DFT results

Hf3Ga3AlTl5 (space group #22) was studied in DFT-PBEsol, where its density of states within about 0.4 eV of the Fermi energy equals 0.333 states/eV per atom and its ΔE_mix vs. I4/mmm HfGaAl2 and I4/mmm HfGaTl2 equals 7.381 meV per atom.
Within r2SCAN+rVV10, a neutral Mo monovacancy in SnMoSe4 (space group #8) (supercell size: 36 atoms) is found to have a mean outward displacement of first-shell atoms from the defect site of -0.023 angstrom and a maximum host-atom displacement of 1.528 angstrom.
Within DFT-r2SCAN, PuOsB4 (space group #65) (remark: not the ground state) is found to have a density of states within about 0.4 eV of the Fermi energy of 0.394 states/eV per atom, a spin polarisation of the electronic states near the Fermi level of 54.70 % and a maximum site-projected spin moment of 4.333 Bohr magnetons.
A neutral As monovacancy (site 3 of 4) in Ga2AlAs3 (space group #146) (48 atoms per supercell, pure elements as reference) was studied in OFR2 (remark: doubtful: it includes the strain energy of another functional's geometry), where its energy of formation equals 3.65 eV.
Within DFT-HSE06, Sc6GeTe2S3 (space group C2) is found to have an average volume per atom of 20.7 Å³ per atom.
Within r2SCAN+D3(BJ)-ATM, a Ga substitutional on Zn in La3Pd4Zn4 (space group #12) (1 in every 12 substituted) is found to have a ΔE_sub of -0.45 eV.
Na substituting for Mg in K2MgC2O6 (space group R-3m) (1 in 4) was studied in optB86b-vdW (remark: doubtful: the moment doesn't fit the electron count, so bands are partly filled on this k-mesh), where its net μ_spin per cell equals 0.699 Bohr magnetons and its maximum site-projected spin moment equals 0.030 Bohr magnetons.
Within MS2, Ti3Pt3Ge2Si (space group #189) (remark: doubtful: it includes the strain energy of another functional's geometry) is found to have a formation enthalpy of -0.87 eV per atom.
The (001) surface plane of marrite (AgPbAsS3) (slab thickness = 3.6 Å) was studied in DFT-HSE06, where its E_vac − E_CBM equals 3.29 eV.
Within DFT-PBEsol, a Ta substitutional on Hf in C15 HfFe2 (space group #227) (with 6.25% tantalum) is found to have a density of states within about 0.4 eV of the Fermi energy of 0.921 states/eV per atom, a spin polarisation of the electronic states near the Fermi level of -13.19 %, a net μ_spin per cell of 48.42 Bohr magnetons and a maximum site-projected spin moment of 1.741 Bohr magnetons.
Within DFT-HSE06, a Se substitutional on N (5-fold site) in Rb2N3I (space group #127) (1 in every 12 substituted) is found to have a unit cell dimension a of 6.489 angstrom, a c of 8.271 angstrom, a mean shortest interatomic distance from the doping site of 1.771 angstrom and a relative variation of the volume per atom of 5.950 %.
The (100) surface plane of Hf4TiN5 (space group #87) (slab thickness = 3.5 Å) was studied in DFT-PBEsol, where its electron work function equals 2.92 eV.
AgGa3Al (space group #186) was studied in PET-MAD-S 1.6 (machine-learned potential) (remark: without LO-TO splitting), where its highest phonon wavenumber at q = 0 (without LO–TO splitting) equals 252 1/cm.
Au2Ag8InSn (space group P-1) was studied in vdW-DF2 (remark: doubtful: it includes the strain energy of another functional's geometry), where its formation enthalpy equals 0.19 eV per atom.
Within DFT-PBEsol, Y4Ni2AlGa (space group #123) is found to have an average volume per atom of 20.5 Å³ per atom.
Ruddlesden-Popper Ba2ZrO4 (space group I4/mmm) was studied in DFT-HSE06, where its calculated largest eigenvalue gap in the neighborhood of the Fermi level equals 4.607 eV and its calculated highest occupied to lowest unoccupied eigenvalue gap equals 4.607 eV.